Calculated properties

Compound, System, Method, Remark, Result
"hydroxylated m-HfO2(-111) with 2.3 terminal OH, 2.3 bridging OH and 2.3 H2O per nm²", "O atom (bonded to Ru; one of 2 alike) of intact adsorbed RuO4, coverage 0.76 × 10¹⁴ cm⁻²", r2SCAN ΔSCF on r2SCAN+rVV10 geometries, not checked against measurements; a bond of the surface opens, initial-state part of the O 1s shift (relative to O bonded to Ru in gaseous RuO4) -0.84 eV
wurtzite ZnO(10-10) hydroxylated to 3.0 terminal and 3.0 bridging OH plus 3.0 adsorbed H2O per nm², "surface O atom (bonded to Zn, and to W of the adsorbate; 0.2 Å above the adsorbate-free surface's top heavy atom) beside the adsorbed product of the step O-H* + WF6 → O-WF5* + HF, coverage 0.75 × 10¹⁴ cm⁻²", r2SCAN ΔSCF on r2SCAN+rVV10 geometries, "its lab check passed, but had no case like this; the product may have lower forms", initial-state part of the O 1s shift (relative to the substrate's own line) 1.15 eV
α-cristobalite SiO2(101) with 4.9 Q³ silanols/nm², "O atom (in C4H10GaO3; bonded to H and O; donating an H bond to O) of the adsorbed product of the step O-GaEt2* + O3 → O-GaEt(CH2CH2-OOOH)* (earlier: GaEt3 binds at O-H and loses Et as C2H6), coverage 0.61 × 10¹⁴ cm⁻²", r2SCAN ΔSCF on r2SCAN+rVV10 geometries, not checked against measurements; the product may have lower forms, initial-state part of the O 1s shift (relative to O bonded to O in gaseous O3) -1.56 eV
bare hexagonal La2O3(0001) surface, "surface O atom (bonded to O and 3 La; 1.5 Å below the adsorbate-free surface's top heavy atom) beside reacted XeF2 (split into Xe (on La) and 2 × F (on La)), coverage 0.83 × 10¹⁴ cm⁻²", r2SCAN ΔSCF on r2SCAN+rVV10 geometries, "its lab check passed, but had no case like this; the substrate's O line converged slowly; other products may be lower", initial-state part of the O 1s shift (relative to the substrate's own line) 2.55 eV
SiO2/Si(111), O atom (bonded to 2 Si at 1.63 to 1.66 Å with an angle of 137°; 3.3 Å from the defect's centre; 0.8 Å into the amorphous SiO2 from the interface) at interstitial H (charge 0; spin moment 1 μB; 2.0 Å into the amorphous SiO2 from the interface) in a stack, PBEsol ΔSCF on HSE06 geometries, atoms' shifts narrowly missed their lab check; one small model of the interface; a bond of the stack has broken, initial-state part of the O 1s shift (relative to the mean line inside the amorphous SiO2 without the defect) 0.06 eV; final-state (screening) part of the O 1s shift (relative to the mean line inside the amorphous SiO2 without the defect) -1.17 eV
hydroxylated α-Al2O3(0001) surface with 15.3 bridging OH groups per nm², "O atom (bonded to C and Ti; accepting 2 H bonds from O; one of 4 alike) of intact adsorbed Ti(OiPr)4, coverage 0.73 × 10¹⁴ cm⁻²", r2SCAN ΔSCF on r2SCAN+rVV10 geometries, not checked against measurements, initial-state part of the O 1s shift (relative to O bonded to C and Ti in gaseous Ti(OiPr)4) 0.13 eV
adsorbate-free β-Ga2O3(010), "O atom (bonded to Mo, and to Ga of the surface) of intact adsorbed MoO2Cl2, coverage 0.73 × 10¹⁴ cm⁻²", r2SCAN ΔSCF on r2SCAN+rVV10 geometries, "its lab check passed, but had no case like this; the surface is metastable, as it has a lower form; at best metastable, as a reacted form is lower", initial-state part of the O 1s shift (relative to the substrate's own line) 1.14 eV